Simulation summary

* CuGa2LiSe4(110) surface in I-4, #82: DFT-r2SCAN surface energy 0.44 J/m2
* MgMo2O5 in Cmcm: r²SCAN+U shear modulus 60 GPa, Young's modulus 160 GPa
* Co3DyFeGa in P2/m, #10: DFT-r2SCAN volume 14.5 Å³/atom
* Co4Ir3 in Immm, #71, dilute Cr dopant: DFT-r2SCAN heat of solution of Cr -0.60 eV, heat of solution of Cr at saturation 0.52 eV, change of volume by one atom of Cr 0.8 Å³
* Gd3Tl5 in Cmcm, #63: DFT-r2SCAN net magnetic moment 0.00 μB/atom
* Ca7O88Ta32V in P312, #149: DFT-r2SCAN formation energy -3.18 eV/atom
* Cu2SnZr(20-23) surface in P63/mmc, #194: DFT-r2SCAN surface energy 1.55 J/m2
* KSbO2 in C2/c: the study of doping limits (r²SCAN, against HSE06's band edges) p-type doping limit above the valence-band top 0.33 eV, n-type doping limit below the conduction-band bottom 0.11 eV